* Cu1 In3 Sb2 Te2 [P-4m2], under uniaxial strain of -3% in the [100] direction: DFT-PBEsol lowest Γ-point phonon frequency excluding acoustic modes (imaginary reported as negative) 31.07 cm⁻¹
* RhPI2 [P3m1]: r2SCAN+D3(BJ) cell length a 3.751 Å, lattice constant c 8.475 Å, calculated density 6.234 g/cc, average nearest-neighbor distance 2.484 Å, average I nearest-neighbor distance 2.597 Å
* ScAu2Ga4 [R-3m]: SevenNet-0 (machine-learned potential) (remark: doubtful: it relaxed to a cell whose proportions differ from the given one's by over 8%) C11 97.09 GPa, C12 76.41 GPa, C13 68.93 GPa, C33 96.23 GPa, C44 -1.06 GPa
* LiYS2 [P4/mmm]: TPSS atomic volume 20 Å^3/atom
* HfTi5N6 [P-6m2]: DFT-PBEsol (remark: without LO-TO splitting) top zone-centre optical mode 706 cm⁻¹
* C2 In4 S1 Se1 [I-4]: DFT (LDA) directionally averaged hole effective mass (harmonic mean) 0.145 m_e
* Cd2 Hg1 Mg1 Se1 Te3 [Cm]: DFT-PBEsol bulk elastic modulus 41 GPa
* As4 In7 P2 Sb1 [R3m]: DFT-PBEsol atomic volume 28 Å^3/atom